DFT results

| compound | system | method | remark | mean cation Bader charge in cation layer 1 (counted from the surface, mean of both faces) [e] | mean cation Bader charge in cation layer 2 (counted from the surface, mean of both faces) [e] | mean cation Bader charge in cation layer 3 (counted from the surface, mean of both faces) [e] |
|---|---|---|---|---|---|---|
| free-standing HfO2 slab (parent phase: antipolar orthorhombic Pbca, orientation: (211), cation layers: 5) | Miller indices referred to a 10.0 × 5.2 × 5.0 Å cell, under +1.5% biaxial strain, clean surfaces | r2SCAN+rVV10 | not checked against measurements | 2.64 | 2.67 | 2.67 |